Simulation summary

LDA predicts that monoclinic Bi3AsS3 (P21/m) (remark: doubtful: it includes the strain energy of another functional's geometry) has a ΔHf of -0.26 eV per atom.
MACE-MPA-0 (machine-learned potential) predicts that triclinic Cd2ZnHg5S6Se2 (P1) has a ΔHf of -0.34 eV per atom.
PBEsol gives orthorhombic Ti2V3Al (Amm2) a ΔHf of -0.09 eV per atom.
SOGGA predicts that orthorhombic Hf6Co4Si3Ge3 (Amm2) has a ΔHf of -0.87 eV per atom.